Formula  Symmetry  System  Method  Total spin population on the N atoms [electrons]  Total spin population on the O atoms [electrons]  Total spin population on the Si atoms [electrons]  Total spin population on the Zr atoms [electrons]
monoclinic zirconium dioxide  P2_1/c  substitutional nitrogen impurity at the oxygen site complexed with a substitutional silicon impurity at the zirconium site, charge +2, spin 1/2, on the O site with 3 Zr at a mean 2.09 Å, about C1 symmetry  r2SCAN on HSE06 geometries  0.73  0.27  0.00  0.01